According to PBE0-D3(BJ)/SMD//B3LYP-D4, the aqueous cleavage of the In-O bond of InCl2(H2O)-OIn(OH)2(H2O) (a cluster model of In2O3) by HCl (3 further explicit waters, etchant at 1 mol/L, its parts already together, an alternative to the lowest path found, a path on which the metal first binds the new group) (remark: this method missed its lab check; the metal has fewer neighbors than in many solids, so may react far more easily than its film; the metal may hold too few waters; ωB97M-V's barriers on metals are below measured ones; forms with a further bridge, which can be much lower, were left out) has a ΔG‡ at 25 °C (maximum rise in G from the reactants or any prior minimum) of 35.2 kJ/mol.
At the r2SCAN meta-GGA level, interstitial F at the Σ3 (111)[1-10] symmetric tilt grain boundary in fluorite NiSi2 (most stable site, one solute atom per 0.88 nm²) shows a minimum F-Si distance from the solute of 1.72 Å, a net Bader charge of the F solute of -0.99 e and a volume of the Voronoi polyhedron around the F solute of 19.8 Å^3.
According to optB88-vdW//rev-vdW-DF2, the reaction Al(CH3CH(CH2)CH3)* → Al* + CH3CH(CH2)CH3* on Al/Cu-terminated η2-CuAl(001) (axes b < c < a) (remark: this method puts whole depositions too far uphill) has a ΔE_rxn (species adsorbed separately) of -0.28 eV.
At the RPBE on rescaled r²SCAN geometries level, a suspended (11-20)-oriented film, 0.68 nm in thickness, of ruthenium (P63/mmc) (slab of 5 atomic layers, ordered F adlayer (5 atoms/nm²) on the top surface, 300 K, transport along [1-100]) (remark: not checked against measurements; functionals differ widely on its moments) shows a ballistic conductance per unit width at E − EF = -0.2 eV of 5.88 G₀/nm, a ballistic conductance per unit width at E − EF = -0.1 eV of 5.89 G₀/nm, a ballistic conductance per unit width at E − EF = +0.1 eV of 5.78 G₀/nm and a ballistic conductance per unit width at E − EF = +0.2 eV of 5.54 G₀/nm.
According to r²SCAN on r²SCAN+rVV10 geometries, an unsupported (0001) nanosheet of 6 cation layers taken from the wurtzite polymorph of GaN (P6_3mc) (2×2 supercell, 4 Cl⁻ adsorbed on the positive surface and as many H⁺ on the negative surface per 35 Å² cell) (remark: not checked against measurements; the relaxation didn't fully converge; unsure, as the film's gap is nearly or fully closed in r2SCAN+rVV10; sensitive to the arrangement of H) has a vacuum level difference between the polar faces (positive minus negative) of 4.98 eV.
At the PBEsol ΔSCF on r²SCAN+rVV10 geometries level, a C atom (bonded to H, C and N, and to Ta of the surface; one of 2 alike) of intact adsorbed pyrrole on adsorbate-free cubic-phase TaN(100) with structural distortion (surface coverage 0.65 nm⁻²) (remark: not checked against measurements; the thin slab distorts; the surface is metastable, as it has a lower form; the slab is probably too thin, so it may be 0.4 eV off) shows a core-level C 1s binding-energy shift (relative to C bonded to H, N and C in gaseous pyrrole, after adding the adsorbate-free surface's work function) of -2.30 eV.
At the rev-vdW-DF2 level, the band of the antisymmetric Co-C stretch of CH bonded to two C and Co (2 modes per cell) at the reacting site after the step CoCp(CO)2 → Co(C5H5)(CO)* + CO* on bare Ir(111) (1.0 nm² cell) (remark: not checked against measurements; the product may have lower forms) shows an out-of-plane IR intensity per cell of 1.0 km/mol.
According to ωB97X-D3(BJ), the transition state of the gas-phase protolysis Nb(N(CH3)2)5 + CH3CH(CH3)OH → Nb(CH3CH(CH3)O)(N(CH3)2)4 + HN(CH3)2 (reaction path with 2S+1 = 1) has a bond-forming H···N distance of 1.46 Å and a Mayer bond order of the developing hydrogen–nitrogen bond of 0.26.
According to HSE06 on r²SCAN geometries, an O atom (bonded to 2 In and 2 Ga; 2.75 Å from the defect) at an O vacancy (charge 0; the missing O was bonded to 1 In and 2 Ga; nearest metals Ga at 1.5 Å, Ga at 1.8 Å, In at 2.9 Å, In at 2.9 Å and Zn at 3.2 Å) in amorphous In-Ga-Zn oxide (In:Ga:Zn = 1:2:1) (remark: such values missed their lab check; a learned potential made the glass) has a ¹⁷O C_Q of -2.63 MHz.
According to HISS + transition-state theory with a kT/h prefactor, a regular O atom near the interface of Al2O3 on cation-terminated In0.5Ga0.5As(001) (1.5 Å into the amorphous Al2O3 from interface 2, the lower cation-terminated (001) face of In0.5Ga0.5As against Al2O3, total charge +1, reaction: H in a bond of the channel → H on the interface's O) (remark: one path at one site in one model; the bonds that change differ from those named; not checked against measurements) has a base-10 logarithm of the zero-point-corrected forward rate in s⁻¹ at 125 °C of -1.0 and a base-10 logarithm of the zero-point-corrected forward rate in s⁻¹ at 400 °C of 4.9.
At the r²SCAN + T-matrix level, substitutional antimony on the zinc site in indium gallium zinc oxide (R3m) (ordered cell, defect charge +2, 1 unpaired spin) (remark: not checked against measurements; the defect's scattering is probably a little low; a charged defect's resonance can depend on the cell's size; leaves out scattering by the defect's spin or reorientation; the real, disordered material conducts heat much less well) shows a f_res,min from the phonon scattering phase shifts, sharp or broad resonance of 1.6 THz.
According to rev-vdW-DF2, the reaction cyclo[C(CH2CH3)(SiH3)CHCHCHCH]* → (EtCp)* + SiH3* on Co/Si-terminated CoSi2(110) (remark: this method missed its lab check; a lower path, on which other bonds change too, may exist; it probably has a faster way to split) has an energy barrier for the surface reaction from the adsorbed initial state of 2.09 eV and a TS energy vs. gas-phase reactant of 0.54 eV.
According to r2SCAN meta-GGA, a Ga atom (neighbours O at 1.85, 1.89 and 1.94 Å; H at 1.56 Å; nearest metal In at 3.02 Å; 1.56 Å from the defect) at an O vacancy holding one H (charge +1; as H on metal; the missing O was bonded to 3 Ga; nearest metals Ga at 1.6 Å, Ga at 2.8 Å, Ga at 2.9 Å, In at 3.1 Å and Ga at 3.5 Å) in amorphous indium-gallium oxide (1:2 In:Ga) (remark: such values missed their lab check; a learned potential made the glass) has a C_Q (e²qQ/h) of ⁷¹Ga of 30.0 MHz and an EFG asymmetry parameter η of 0.73.
According to ωB97M-V/C-PCM//B3LYP-D4, Sn-O bond breaking by H2O in the water-solvated Sn(OH)3-OSn(OH)3 cluster model of SnO2 (3 extra explicit H2O, pure water, hydrolysis reaction) (remark: this method missed its lab check; includes the metal's uptake of water; the metal may hold too few waters; forms with a further bridge, which can be much lower, were left out) has a ΔGRC relative to isolated reactants (T = 25 °C) of -103.5 kJ/mol, a transition-state Gibbs energy with respect to the separated reactants (Sn–O scission, 25 °C) of -55.4 kJ/mol and a Gibbs energy ΔG of the post-reactive complex relative to the reactants at infinite separation (25 °C) of -60.8 kJ/mol.
At the r2SCAN meta-GGA level, an H interstitial at the coincidence-lattice interface between Al3Sc(111) and N-terminated wurtzite AlN(000-1) (A = 1.16 nm² per solute, coincidence lattice of 4:13 surface meshes, azimuthal rotation 13.9°, AlN strained by 3.2% and 3.2%) (remark: not checked against measurements; an idealized interface, with no sites tried inside the AlN) shows a segregation energy for the energetically preferred site, interstitial solute in bulk Al3Sc as reference (negative = stable segregation) of -1.03 eV.
According to r2SCAN meta-GGA, an O atom (bonded to 1 In and 2 Ga; 2.87 Å from the defect) at an O vacancy (charge 0; the missing O was bonded to 3 Ga; nearest metals Ga at 1.4 Å, Ga at 1.7 Å, Ga at 2.8 Å, Ga at 3.1 Å and Ga at 3.3 Å) in amorphous indium-gallium oxide (1:5 In:Ga) (remark: not checked against measurements; a learned potential made the glass; includes a lasting rearrangement of the glass; with the core hole its sign may differ) has an initial-state ΔBE(O 1s) vs. the O mean in the defect-free film of 0.11 eV and an initial-state chemical shift of the O 1s XPS binding energy from the same atom's defect-free value of 0.08 eV.